Formula  Symmetry  Theory  Result
Mn3CoAsP3  Pm, No. 6  r²SCAN  nearest neighbours (Mn–P) 2.21 Å; nearest neighbours (Co–P) 2.26 Å; nearest neighbours (Mn–As) 2.38 Å
CaLaIrGa  Amm2  r²SCAN  mean Bader charge (Ca) 1.33 e; mean Bader charge (La) 1.31 e; mean Bader charge (Ir) -1.87 e; mean Bader charge (Ga) -0.77 e
InTe (indium monotelluride)  P4/m, No. 83  r2SCAN+rVV10  states at the Fermi level per eV per atom of its element (In 5s) 0.17; states at the Fermi level per eV per atom of its element (In 5p) 0.092; states at the Fermi level per eV per atom of its element (Te 5s) 0.029; states at the Fermi level per eV per atom of its element (Te 5p) 0.22
Fr2MnTiS4  Fddd, No. 70  r2SCAN+rVV10  field gradient Vzz (Ti) -2.03 ×10²¹ V/m²; field gradient's asymmetry (Ti) 0.47; quadrupole coupling size (Ti) 12.1 MHz; highest NQR line (Ti) 2.54 MHz; field gradient Vzz (S) 2.16 ×10²¹ V/m²; field gradient's asymmetry (S) 0.14
VPd3Pt3  P6_3/m, No. 176  r²SCAN  net magnetic moment 0.00 μB/atom
C10H16N2O8  P-1, No. 2  r2SCAN+rVV10  electron density of states mass 6.3 m_e; effective density of conduction states at 300 K 3.9e+20 per cm³; distance to the next conduction band 0.54 eV; hole mass 9.5 m_e; hole density of states mass 10 m_e; effective density of valence states at 300 K 8.5e+20 per cm³
CaAl4S7  Pmn21  r2SCAN shifted to the HSE06 gap  refractive index at 589 nm (along a) 2.15; refractive index at 589 nm (along b) 2.12; refractive index at 589 nm (along c) 2.12
TaPt8Zn2  C2/m, No. 12  r²SCAN  field gradient Vzz (Ta) -4.71 ×10²¹ V/m²; field gradient's asymmetry (Ta) 0.88; quadrupole coupling size (Ta) 361 MHz; highest NQR line (Ta) 70.9 MHz; field gradient Vzz (Zn) -2.19 ×10²¹ V/m²; field gradient's asymmetry (Zn) 0.45
CoTe (cobalt(II) telluride)  P6_3/mmc, No. 194  r²SCAN  colour CIELAB (L*) 75; colour CIELAB (a*) 2; colour CIELAB (b*) 4; colour CIELAB (C*) 5
Ca2Mg3Ag2  C2/m, No. 12  r²SCAN  elastic constant (C46) 0.6 GPa
chalcopyrite zinc tin arsenide  -  r2SCAN+rVV10  electrons per atom (filled shells, Zn 3d) 10; band centre from the valence band top (filled shells, Zn 3d) -7.03 eV; electrons per atom (filled shells, Sn 5s) 1.3; band centre from the valence band top (filled shells, Sn 5s) -8.15 eV; electrons per atom (filled shells, Sn 5p) 2.2; electrons per atom (filled shells, As 4s) 1.7
C10H6CuN6O8  P-1, No. 2  r2SCAN+rVV10 shifted to the HSE06 gap  refractive index at 589 nm (at 38° from a) 1.59; refractive index at 589 nm (at 56° from a) 1.81; refractive index at 589 nm (at 41° from c) 1.88